At the optPBE-vdW level, the (100) surface of Y2MnAsO8 (I-4m2) (7.1 Å film) shows an ionization potential of 5.98 eV.
According to r2SCAN meta-GGA, the (110) surface of Cr3Pd7 (C2/m) (14.9 Å film) (remark: not the ground state) has a magnetic moment of 1.10 μB/atom.
According to r²SCAN+SOC, Mo-site W (site 2 of 3) in Mo6VNb (P4/mmm) (1 in 24) has a substitution energy of -0.03 eV.
At the DFT-LDA level, Sn-site Nb in SnCo2Mn (Fm-3m) (1 in 8) shows a density of states within about 0.4 eV of the Fermi level of 0.523 states/eV per atom, a spin polarisation near the Fermi level of 27.88 %, a net spin moment of the cell of 40.97 μB and a largest spin moment on one atom of 3.218 μB.